HSE06 on r²SCAN geometries predicts that an O atom (bonded to 3 In and 1 Zn; 3.57 Å from the defect) at interstitial H (charge -1; as H on metal; nearest metals In at 1.8 Å, Ga at 2.2 Å, Zn at 2.3 Å, In at 3.1 Å and In at 3.3 Å) in a-In–Ga–Zn–O with cation ratio In:Ga:Zn = 3:1:2 (remark: such values missed their lab check; a learned potential made the glass; usually not the lowest form at this charge) has a ¹⁷O quadrupole coupling constant (C_Q) of 4.04 MHz.
PBE0-D3(BJ)//ωB97X-D3(BJ) predicts that dissociative electron attachment to gas-phase ScOBr yielding O⁻ and ScBr (remark: not checked against measurements; a ground state's spin is unsure) has a thermodynamic threshold energy at 0 K of 5.55 eV.
r²SCAN-D4//ωB97X-D3(BJ) predicts that the gas-phase dissociative ionization e⁻ + GeCl4(py) → GeCl4⁺ + pyridine + 2 e⁻ (py: pyridine) (remark: not checked against measurements) has a thermodynamic threshold energy at 0 K of 11.26 eV.
DFT (r2SCAN) predicts that a Hf atom (bonded to 6 O at 2.04 to 2.16 Å; 3.4 Å into the monoclinic HfO2(010) from the electrode's outer plane) in a stack of TiN(001)/m-HfO2(010)/TiN(001) stack with 3.7 extra O atoms per nm² (remark: one small model of the interface) has a ground-state Bader charge of Hf of 2.73 e and an increase in electron population on the core-hole atom from states within about 1 eV of the Fermi energy of 0.39.
HISS gives a Si dangling bond (backed by three N) with added H near the interface of SiO2 on Si3N4 (model 2) (in the amorphous Si3N4, 2.3 Å away from interface 1) (remark: one site in one model; shallow levels aren't counted; a lower structure may be missing) a stable charge state across the a-Si3N4 band gap of 0.00 e.
DFT (r2SCAN) gives Si,C-codoped wurtzite Al0.67Sc0.33N with 2.08% of the cation sites occupied by Si and 2.08% of the anion sites by C (zero stress, single Al31Sc16SiCN47 SQS, monodomain state) (remark: not checked against measurements) a piezoelectric tensor element e33 of 2.45 C/m2, a piezoelectric tensor element e31 of -0.74 C/m2, a piezoelectric tensor element e15 of -0.23 C/m2 and an effective piezoelectric stress coefficient e31,f of a clamped film of -2.23 C/m2.
hybrid DFT (HSE06) gives a Ge atom occupying a La lattice site in hexagonal La2O3 (charge-state-specific ground-state geometry) (remark: not checked against measurements) a lowest principal elastic dipole moment at charge -1 and E_F = E_v (positive sign: defect expands the lattice) of 2.4 eV, a middle principal elastic dipole moment at charge -1, Fermi level at VBM (sign convention: positive expands the crystal) of 3.4 eV and an elastic dipole tensor, max. principal value (q = -1, E_F at VBM, > 0 for expansion) of 6.4 eV.
DFT (r2SCAN) gives an O atom (bonded to 1 In and 3 Zn; 3.62 Å from the defect) at interstitial H (charge +1; as a hydroxyl; nearest metals Zn at 2.5 Å, In at 2.5 Å, In at 2.7 Å, In at 2.7 Å and In at 2.8 Å) in a-InZnO (In:Zn = 1:2) (remark: not checked against measurements; a learned potential made the glass; without the cell's charged background, about 0.2 eV higher per unit of positive charge; with the core hole its sign may differ) an initial-state chemical shift of the O 1s binding energy from its mean in the defect-free film of 0.43 eV and an O 1s binding energy shift in the initial-state approximation, relative to the same atom without the defect of 0.01 eV.